DFT results

In5NiYb in P4/mmm by MACE-MPA-0 (machine-learned potential) (remark: without LO-TO splitting) → top optical phonon 157 cm⁻¹
Fe3RhTa4 in P4/mmm by PBEsol (remark: without LO-TO splitting) → top optical phonon 204 cm⁻¹
In4Ga2N3As3 in P-4m2 by PBEsol (remark: without LO-TO splitting) → top optical phonon 462 cm⁻¹
CoIn4 in Ibam by PET-OMat-S (machine-learned potential) (remark: without LO-TO splitting) → top optical phonon 217 cm⁻¹
C6H16ClIN2Zn in C2/c, at 2 GPa by r2SCAN+D3(BJ) (remark: without LO-TO splitting) → top optical phonon 3183 cm⁻¹
AlZn2Y4 in R-3m by PBEsol (remark: without LO-TO splitting) → top optical phonon 245 cm⁻¹
CdWN2 in P63/mmc by HSE06 (remark: without LO-TO splitting) → top optical phonon 719 cm⁻¹
Hg6Ca2S5Se3 in P3m1 by PET-OMat-S+D3(BJ) (machine-learned potential) (remark: without LO-TO splitting) → top optical phonon 309 cm⁻¹
Pt3RhRuLa in Imma by SevenNet-l3i5 (machine-learned potential) (remark: without LO-TO splitting) → top optical phonon 249 cm⁻¹
Au3CuAg2 in P3m1 by PET-MAD-S 1.6 (machine-learned potential) (remark: without LO-TO splitting) → top optical phonon 200 cm⁻¹
RhSnF6 in R-3 by SevenNet-l3i5 (machine-learned potential) (remark: without LO-TO splitting) → top optical phonon 474 cm⁻¹
In2AgAu2Co in R3m by PET-OMat-S (machine-learned potential) (remark: without LO-TO splitting) → top optical phonon 160 cm⁻¹
Pd2Ba3P4 in C2/m by r2SCAN (remark: without LO-TO splitting) → top optical phonon 357 cm⁻¹
ScGaInYN4 in Pm by PBEsol (remark: without LO-TO splitting) → top optical phonon 624 cm⁻¹
PbTi4SiC2 in P-6m2 by HSE06 (remark: without LO-TO splitting) → top optical phonon 632 cm⁻¹
Al4Ag3La2Ge in P-4m2 by PET-OMat-S (machine-learned potential) (remark: without LO-TO splitting) → top optical phonon 294 cm⁻¹